{"compound": "α-AlF3(01-12) at its sixfold site", "system": "reaction Al(NH2)2* + F* + NH3(g) → Al(NH2)3* + HF(g) at a top Al atom (originally bonded to 6 F), 1.92 nm² cell", "method": "HSE06-D3(BJ)//r²SCAN+rVV10", "remark": "not checked against measurements", "reaction energy for uptake of the ligand [eV]": 0.75}
{"compound": "fluorinated m-HfO₂(-111) with 18.3 F/nm²", "system": "reaction Hf* + F* + Ga(NMe2)3(g) → Hf(NMe2)* + GaF(NMe2)2(g) at a top Hf atom (originally bonded to 6 F; already out on the surface, 6.3 Å from its lattice site), 1.31 nm² cell of a rebuilt version of the surface", "method": "ωB97M-V//r²SCAN+rVV10", "remark": "not checked against measurements; includes a rearrangement of the surface; the surface has many rebuilt forms, and lower ones may exist; the surface is metastable, as it has a lower form", "reaction energy for uptake of the ligand [eV]": 0.03}